ε-TaN(10-11), N termination, with F in a subsurface interstitial site, least strongly bound atom of the F adlayer (9.5 nm⁻², 8 per cell), lowest-energy site at a depth of up to 2.15 Å, other adatoms remaining on the surface by rev-vdW-DF2 (remark: metastable, as a structure with another adatom moved lies lower) => F height above the topmost atoms of the clean surface -2.09 Å, shortest d(F–Ta) 2.07 Å, shortest d(F–N) 2.32 Å, distance d_F–F to the nearest neighbouring F of the overlayer 3.91 Å, atoms-in-molecules (AIM) charge of fluorine -0.77 e
atomic F on the ferromagnetic Co(0001) surface, least tightly bound of 5 adsorbed F per cell (10.5 per nm²), on its energetically most favorable site, with the others kept on the surface by rev-vdW-DF2 (remark: metastable, as a structure with another adatom moved lies lower) => F height above the topmost atoms of the clean surface 1.51 Å, shortest d(F–Co) 1.99 Å, distance d_F–F to the nearest neighbouring F of the overlayer 2.60 Å, atoms-in-molecules (AIM) charge of fluorine -0.62 e, slab magnetic moment change 2.1 Bohr magnetons
atomic F on the Al/Co-terminated CoAl(110) surface, the most weakly bound atom of an adsorbed layer of 4.4 F atoms/nm² (3 per cell), with the others left on the surface, most stable site by rev-vdW-DF2 => F height above the topmost atoms of the clean surface 1.29 Å, shortest d(F–Al) 1.98 Å, shortest d(F–Co) 2.11 Å, distance d_F–F to the nearest neighbouring F of the overlayer 2.84 Å, atoms-in-molecules (AIM) charge of fluorine -0.88 e